S4SiSn in #115, neutral S vacancy defect (next to 2 Sn), 24-atom cell by PBE+D3(BJ) → average outward displacement of the defect's nearest neighbors -0.241 angstrom, maximum host-atom displacement 0.246 angstrom
GePt2Si in #31, (100) surface, 7.2 Å film by GGA-PBE → D(E) averaged from about 0.2 eV below to about 0.2 eV above E_F 0.408 states/eV per atom
MoSi4W in #11 by GGA-PBE → D(E) averaged from about 0.4 eV below to about 0.4 eV above E_F 0.120 states/eV per atom
AlCo2Cu, (001) film, about 8 Å thick (on the ordered crystal's own axes), with In for the outermost Al by r²SCAN (remark: doubtful) → work function Φ 4.34 eV
GaInSSe in #160, sheet, 3 layers by PBE+D3(BJ) (remark: doubtful) → electron affinity (EA) 4.77 eV
Fe in #227, (001) surface, 4.4 Å film by GGA-PBE → computed E_g 0.00 eV [experiment: bulk Fe (phase not stated): band gap = 0 eV (a metal, no gap)]
Br6NiSn in #146, sheet, 2 layers by GGA-PBEsol → ionization energy 6.36 eV
GeSb2SeTe3 in #160, sheet, 1 layer by r2SCAN+rVV10 (remark: doubtful: the k-points may have missed a band edge, or a crossing of bands) → computed lowest direct band-gap energy E_dir 0.904 eV
Ge3Si7 in Cm, Ga substituting for Si (site 5 of 7), 1 in 21 by GGA-PBEsol → cell length a 6.770 angstrom, lattice parameter b 3.912 angstrom, unit-cell parameter c 16.02 angstrom, average bond length at the dopant site (4 nearest neighbors) 2.416 angstrom, ΔV_atom/V_atom 0.500 %
MoO12TeW2 in #1 by GGA-PBE → computed E_g 0.78 eV
AuIP2 in #51 by GGA-PBEsol → mass density 6.823 g/cm3, mean nearest-neighbour distance 2.457 angstrom, cell length a 12.06 angstrom, lattice parameter b 3.652 angstrom, unit-cell parameter c 4.264 angstrom, average distance between P and its 3 nearest neighbours 2.326 angstrom
CuS2 in Pnnm, (100) surface, 7.1 Å film by SevenNet-0 (machine-learned potential) → E_surf 0.33 J m-2
N3VZr2 in #164, C substituting for N (next to 3 V and 3 Zr), 1 in 12 by PET-MAD-S 1.6 (machine-learned potential) → energy of substitution 1.12 eV
C8Fe6OsRu in #146 by vdW-DF-cx (remark: doubtful: the gap is so narrow that the bands may be inverted) → conduction-band effective mass 1.27 m0
ZnIn2S4 in P63mc, Cu substituting for Zn, 1 in 6 by PBE+D3(BJ) → energy of substitution 1.79 eV
GeSiTi2 in #12, As substituting for Si, 25% As by r²SCAN → D(E) averaged from about 0.4 eV below to about 0.4 eV above E_F 0.523 states/eV per atom
Mg4O5Zn in #166 by DFT-LDA → computed widest DOS gap near the Fermi level E_F 3.263 eV, computed energy of the lowest unoccupied state relative to the highest occupied state 3.263 eV
AsBrV in #156, sheet, 1 layer by MS2 → maximum local spin moment 1.000 μB
BaCaO6Zr2 in #225 by GGA-PBE → mean electronic dielectric constant ε_∞ 4.759, polarization-averaged long-wavelength refractive index 2.182, birefringence (n_e − n_o) 0.000
Ga2CS in R3m, neutral Ga vacancy (4-fold site), 28-atom cell, from the pure elements by GGA-PBEsol → energy of formation 3.11 eV
Ge2Ni5SiTi4 in #5 by GGA-PBEsol → volume 13.1 Å³ per atom
In in #229, (110) surface, 16.2 Å film by GGA-PBEsol → work function Φ 3.97 eV [experiment: In (I4/mmm): work function = 4.09 eV (polycrystal, photoelectric effect)]
In2SSe in #160, sheet, 3 layers by r2SCAN+D3(BJ) → computed lowest direct band-gap energy E_dir 1.360 eV
Sb3As in R3m by HSE → computed E_g 0.00 eV
Ag4GeMg2SiTe8 in #5 by MACE-MPA-0 (machine-learned potential) → bulk modulus 35 GPa
GaN2Sc in #166, (10-10) surface, 5.4 Å film by HSE03 (remark: doubtful: the cells may differ in a second way, such as a distortion that only some of them made, so their differences needn't come from the stated change) → ionization energy 3.95 eV
As3Ga3In2N2 in #44, (100) surface, 5.8 Å film by GGA-PBE → work function Φ 4.52 eV
OSZn2 in #156 by MACE-MPA-0 (machine-learned potential) → volume 15.9 Å³ per atom
Ru2CoNiAl4 in R-3m, Mn substituting for Ru, 1 in 8 by GGA-PBEsol → D(E) averaged from about 0.4 eV below to about 0.4 eV above E_F 0.335 states/eV per atom, cell spin magnetic moment 0.001 μB, maximum local spin moment 0.001 μB, spin polarisation of the electronic states near the Fermi level -2.77 %
TaW2 in #69, (001) surface, 13.5 Å film by DFT-LDA → work function Φ 5.06 eV
Ge2N8Si3Sn in #6 by GGA-PBEsol (remark: doubtful) → E_f -0.54 eV/atom
FRb in #225, (001) surface, 13.7 Å film by DFT-LDA → E_surf 0.23 J m-2